DFT results

formula	method	remark	result
single Hf adatom at a close-packed step on vicinal Pt(100)	transition-state theory on r²SCAN+rVV10	this method missed its lab check on barriers; the adatom is metastable, as it's lower once it enters or rearranges the surface; the program warned about an electronic state	terrace hopping rate per path at 25 °C 3.7e-16 s⁻¹; terrace hopping rate per path at 100 °C 1.4e-10 s⁻¹; terrace hopping rate per path at 250 °C 0.00034 s⁻¹; terrace hopping rate per path at 400 °C 1.2 s⁻¹
one Ag adatom at the A step of Os(0001), the step with a square microfacet	transition-state theory on RPBE with r²SCAN+rVV10's prefactor	the same calculation in r2SCAN+rVV10 missed its lab check on barriers; only a scale, as the barrier is under 3 kT	terrace hopping rate per path at 100 °C 8.7e+10 s⁻¹; terrace hopping rate per path at 250 °C 1.8e+11 s⁻¹; terrace hopping rate per path at 400 °C 2.8e+11 s⁻¹
one Pd adatom at the A step of Au(111), the step with a square microfacet	transition-state theory on PBEsol with r²SCAN+rVV10's prefactor	the same calculation in r2SCAN+rVV10 missed its lab check on barriers; only a scale, as the barrier is under 3 kT	terrace hopping rate per path at 400 °C 1.2e+11 s⁻¹
a single Pt adatom at an A step (with a square microfacet) of Co(0001)	transition-state theory on RPBE	the same calculation in r2SCAN+rVV10 missed its lab check on barriers	terrace hopping rate per path at 25 °C 3.1e+09 s⁻¹; terrace hopping rate per path at 100 °C 1.1e+10 s⁻¹; terrace hopping rate per path at 250 °C 4.6e+10 s⁻¹
single Zn atom adsorbed at the B step edge (triangular microfacet) of Al(111)	transition-state theory on RPBE with r²SCAN+rVV10's prefactor	the same calculation in r2SCAN+rVV10 missed its lab check on barriers; only a scale, as the barrier is under 3 kT	terrace hopping rate per path at 25 °C 1.1e+11 s⁻¹; terrace hopping rate per path at 100 °C 1.9e+11 s⁻¹; terrace hopping rate per path at 250 °C 3.7e+11 s⁻¹; terrace hopping rate per path at 400 °C 5.3e+11 s⁻¹
single W adatom at a close-packed step on vicinal Rh(100)	transition-state theory on PBEsol	the same calculation in r2SCAN+rVV10 missed its lab check on barriers; the adatom is metastable, as it's lower once it enters or rearranges the surface	terrace hopping rate per path at 25 °C 1.3e-16 s⁻¹; terrace hopping rate per path at 100 °C 6.3e-11 s⁻¹; terrace hopping rate per path at 250 °C 0.00019 s⁻¹; terrace hopping rate per path at 400 °C 0.73 s⁻¹
a single Pd adatom at a close-packed step of Cu(100)	transition-state theory on RPBE with r²SCAN+rVV10's prefactor	the same calculation in r2SCAN+rVV10 missed its lab check on barriers	terrace hopping rate per path at 25 °C 41 s⁻¹; terrace hopping rate per path at 100 °C 6300 s⁻¹; terrace hopping rate per path at 250 °C 1.9e+06 s⁻¹; terrace hopping rate per path at 400 °C 4.7e+07 s⁻¹
one Sn adatom at the A step of Pd(111), the step with a square microfacet	transition-state theory on PBEsol	the same calculation in r2SCAN+rVV10 missed its lab check on barriers; only a scale, as the barrier is under 3 kT	terrace hopping rate per path at 250 °C 1.2e+11 s⁻¹; terrace hopping rate per path at 400 °C 2.2e+11 s⁻¹
a single In adatom at an A step (with a square microfacet) of Re(0001)	transition-state theory on PBEsol with r²SCAN+rVV10's prefactor	the same calculation in r2SCAN+rVV10 missed its lab check on barriers; only a scale, as the barrier is under 3 kT	terrace hopping rate per path at 25 °C 1e+11 s⁻¹; terrace hopping rate per path at 100 °C 1.7e+11 s⁻¹; terrace hopping rate per path at 250 °C 2.9e+11 s⁻¹; terrace hopping rate per path at 400 °C 3.9e+11 s⁻¹
single Zn adatom at a close-packed step on vicinal Ir(100)	transition-state theory on r²SCAN+rVV10	this method missed its lab check on barriers	terrace hopping rate per path at 25 °C 0.69 s⁻¹; terrace hopping rate per path at 100 °C 260 s⁻¹; terrace hopping rate per path at 250 °C 220000 s⁻¹; terrace hopping rate per path at 400 °C 9.3e+06 s⁻¹
a single Ru adatom at a B step (with a triangular microfacet), with Ni in every third site of its edge, of Ru(0001)	transition-state theory on r²SCAN+rVV10 with PBEsol's prefactor	this method missed its lab check on barriers; the program warned about an electronic state; functionals disagree on its spin; the slab's magnetism may be an artefact; the added element's arrangement is assumed	terrace hopping rate per path at 25 °C 350 s⁻¹; terrace hopping rate per path at 100 °C 35000 s⁻¹; terrace hopping rate per path at 250 °C 6.9e+06 s⁻¹; terrace hopping rate per path at 400 °C 1.3e+08 s⁻¹